Simulation summary

Sr3PbTe4 (space group P4/mmm), (110) surface, 9.8 Å film by PET-OMAD-S (machine-learned potential) => surface energy 0.28 J/m^2
Heusler FeCo2Ge (space group Fm-3m, no. 225), Si_Ge, 1 in 8 by r²SCAN => electronic density of states near the Fermi level (within about 0.4 eV) 0.250 states/eV per atom, spin polarization near the Fermi level 18.44 %, net spin magnetic moment per cell 48 Bohr magnetons, maximum local spin moment 3.155 Bohr magnetons
tetragonal BaSe2S (space group P-421m, no. 113), (100)-oriented surface, 7.1 Å film by SevenNet-l3i5 (machine-learned potential) => surface energy 0.21 J/m^2
rhombohedral As2SSe2 (space group R-3m, no. 166) by HSEsol => theoretical direct band gap 0.900 eV
tetragonal Ba3Ta2O7 (space group I4/mmm, no. 139), neutral C_i, 24-atom cell by LDA => electronic density of states near the Fermi level (within about 0.4 eV) 0.217 states/eV per atom
orthorhombic TaMnNiRh5 (space group Pmmm, no. 47) by MACE-MPA-0 (machine-learned potential) => G_Hill 115.2 GPa, VRH Young's modulus 296.6 GPa, highest phonon frequency at q = 0 for the cell used in the calculation 228.8 cm⁻¹, ΔH_mix relative to TaMnRh6 (P4/mmm) and TaMnNi6 (P4/mmm) 7.714 meV atom⁻¹, Poisson's ratio (Hill) 0.288, longitudinal sound speed in the polycrystalline material 5.717 km/s
ZnMoF6, sheet by r²SCAN => IP 6.59 eV
cubic Rh2ZnGe (space group Fm-3m, no. 225), (110)-oriented surface, 6.3 Å film by optB88-vdW (remark: doubtful: it includes the strain energy of another functional's geometry) => surface energy 1.21 J/m^2
tetragonal SnGeSi4N8 (space group I-4, no. 82), neutral Ge_i, 28-atom cell, from the pure elements by SevenNet-0 (machine-learned potential) (remark: doubtful) => formation energy E_f 4.86 eV
orthorhombic Ag3TeSe4 (space group Pmn21, no. 31), (110)-oriented surface, 11.0 Å film by mBEEF => conduction band minimum below the vacuum level 5.30 eV
Au2AgIn2Sn (space group P-4m2), Bi substituting for Sn, 1 in 4 by r²SCAN => lattice constant a 4.672 Å, cell parameter along the c axis 6.432 Å, doped-site bond distance d_avg, averaged over the 10 nearest neighbours 3.131 Å, ΔV_atom/V_atom 1.027 %
tetragonal Nb4Mo3Cr (space group P4/mmm, no. 123), (110)-oriented surface, 6.7 Å film by SOGGA (remark: doubtful) => electronic density of states near the Fermi level (within about 0.2 eV) 1.075 states/eV per atom, spin polarization near the Fermi level 6.85 %
rhombohedral Mg2YBiO6 (space group R3, no. 146), W_Bi, 1 in 4 by r2SCAN+rVV10 (remark: doubtful) => net spin magnetic moment per cell 0.482 Bohr magnetons, maximum local spin moment 0.030 Bohr magnetons
tetragonal CsRbCu2F6 (space group I422, no. 97) by HSE03 => cell volume per atom 16.4 Å^3/atom
A15 Nb3Si (space group Pm-3n), Sn substituting for Nb, 1 in 24 by HISS => electronic density of states near the Fermi level (within about 0.4 eV) 0.584 states/eV per atom
tetragonal Ba2FeBiO6 (space group I4/mmm, no. 139), neutral H_i, 30-atom cell by r²SCAN (remark: not the ground state) => maximum atomic displacement in the host lattice 0.381 Å